First-principles data

Hf2SnS4Se2 [Cm, monoclinic] by sX-LDA (remark: doubtful) => conduction-band effective mass 0.64 m₀
Na2CdSiS4 [I-42m, tetragonal] by TASK => conduction-band effective mass 0.88 m₀
Pb5SSe3Te [I4mm, tetragonal] by DFT (PBEsol) (remark: doubtful: the gap is so narrow that the bands may be inverted) => conduction-band effective mass 0.53 m₀
SbTeBr [P3m1, trigonal] by LAK => conduction-band effective mass 0.20 m₀
Ga6Se5S [Cm, monoclinic], 2D slab, 1 layer by HISS (remark: doubtful) => conduction-band effective mass 0.44 m₀
CsTlZn2Sb2 [P-3m1, trigonal] by DFT (r2SCAN) => conduction-band effective mass 0.25 m₀
Ba2Ge6Te7Se [Cm, monoclinic] by DFT (PBEsol) => conduction-band effective mass 0.34 m₀
K4IBrCl2F4 [Amm2, orthorhombic] by r2SCAN-L => conduction-band effective mass 1.56 m₀
RbK2Nb3O9 [P3m1] by DFT (r2SCAN) => conduction-band effective mass 0.88 m₀
GaGeO3 [P-31m] by SCAN+rVV10 => conduction-band effective mass 0.29 m₀
CaMg5Se6 [C2/m, monoclinic] by DFT (PBEsol) => conduction-band effective mass 0.34 m₀
HfZrTi2O8 [P2, monoclinic] by DFT (PBEsol) => conduction-band effective mass 2.08 m₀
Al5Ga3Ge4O20 [P1, triclinic] by DFT (PBEsol) => conduction-band effective mass 0.36 m₀
Cs2MgI4 [I4/mmm, tetragonal] by PBEsol+D3 => conduction-band effective mass 0.43 m₀
Rb2TeSe2 [Cmc21] by DFT (r2SCAN) (remark: doubtful) => conduction-band effective mass 0.52 m₀
AgGaSO [I2_12_12_1, orthorhombic] by DFT (r2SCAN) => conduction-band effective mass 0.19 m₀